Calculated properties

crystal & space group & theory & calculated smallest valence-to-conduction band separation at the same k-point [eV] \\
\hline
tetragonal Cs$_{2}$Hg$_{6}$Te$_{7}$ & P4$_{2}$nm & HSE06 & 0.86 \\